First-principles data

Task: estimate the r2SCAN+rVV10 result for ThSe2Cl2 [C2/m].
Answer: total magnetic moment per atom 0.00 μB per atom

Q: What does HSE06 give for Zn2SiO4 [I-42m]?
A: The total magnetic moment per atom is 0.00 μB per atom.

Q: What does optB86b-vdW give for CHPO [P3m1]?
A: The total magnetic moment per atom is 0.00 μB per atom.

Q: What does r2SCAN+rVV10 give for MgNiN [P-6m2] (remark: the magnetic order is undecided)?
A: The total magnetic moment per atom is 0.00 μB per atom.

Task: estimate the r2SCAN+rVV10 result for SrAuTeF [Cmme].
Answer: total magnetic moment per atom 0.00 μB per atom

Q: What does r2SCAN give for Cs2TiWN4 [I-4]?
A: The total magnetic moment per atom is 0.00 μB per atom.

Task: estimate the r2SCAN result for Co2ZnSi [Fm-3m].
Answer: total magnetic moment per atom 0.00 μB per atom

Task: estimate the r2SCAN result for VRe [Pm-3m].
Answer: total magnetic moment per atom 0.00 μB per atom

Q: What does r2SCAN give for CuIn3Ir2S8 [Imm2]?
A: The total magnetic moment per atom is 0.00 μB per atom.

Q: What does r2SCAN give for TiNb2MoN4 [P-6m2]?
A: The total magnetic moment per atom is 0.07 μB per atom.

Q: What does LDA give for Y3Ag3Hg2 [P-62m]?
A: The total magnetic moment per atom is 0.00 μB per atom.

Task: estimate the r2SCAN+rVV10 result for SrSn3Se4 [R3m].
Answer: total magnetic moment per atom 0.00 μB per atom

Task: estimate the r2SCAN+rVV10 result for In2GeI4 [Pbam].
Answer: total magnetic moment per atom 0.00 μB per atom

Task: estimate the r2SCAN result for LiPdZnGe [F-43m].
Answer: total magnetic moment per atom 0.00 μB per atom

Q: What does r2SCAN+rVV10 give for NdOBr [P4/nmm] (remark: 4f moments left out)?
A: The total magnetic moment per atom is 0.00 μB per atom.

Q: What does r2SCAN+D4 give for YSeCl [Pmmn]?
A: The total magnetic moment per atom is 0.00 μB per atom.

Q: What does PBEsol give for Li2MgPb [F-43m]?
A: The total magnetic moment per atom is 0.00 μB per atom.

Q: What does r2SCAN give for Li5Sr2Cu3N4 [Pmmm]?
A: The total magnetic moment per atom is 0.00 μB per atom.

Task: estimate the r2SCAN result for Mo6Mn [R-3].
Answer: total magnetic moment per atom 0.00 μB per atom

Q: What does r2SCAN+rVV10 give for Pb2SnF6 [Aem2]?
A: The total magnetic moment per atom is 0.00 μB per atom.

Q: What does r2SCAN give for ThAu2Si2 [I4/mmm]?
A: The total magnetic moment per atom is 0.00 μB per atom.

Task: estimate the r2SCAN result for LiAlH4 [Cmmm].
Answer: total magnetic moment per atom 0.00 μB per atom

Task: estimate the r2SCAN+rVV10 result for MgTaCO [P4/nmm].
Answer: total magnetic moment per atom 0.00 μB per atom

Task: estimate the r2SCAN result for Li2Pt3Be [P-3m1].
Answer: total magnetic moment per atom 0.00 μB per atom

Q: What does HSE06 give for BiInTe2 [R-3m]?
A: The total magnetic moment per atom is 0.00 μB per atom.

Q: What does r2SCAN give for Na4Ca(CN2)3 [Im-3m]?
A: The total magnetic moment per atom is 0.00 μB per atom.

Q: What does PBEsol give for Li5Sc6Zn2Al5 [P4/mmm]?
A: The total magnetic moment per atom is 0.00 μB per atom.

Task: estimate the r2SCAN result for delta1-MoN.
Answer: total magnetic moment per atom 0.00 μB per atom

Q: What does r2SCAN give for PdAsSe [P213]?
A: The total magnetic moment per atom is 0.00 μB per atom.

Task: estimate the r2SCAN+U result for LiScMo3O8 [P3m1].
Answer: total magnetic moment per atom 0.00 μB per atom

Q: What does r2SCAN+rVV10 give for TiOF2 [Cc]?
A: The total magnetic moment per atom is 0.00 μB per atom.

Q: What does r2SCAN give for CeIrPN [P4/nmm]?
A: The total magnetic moment per atom is 0.00 μB per atom.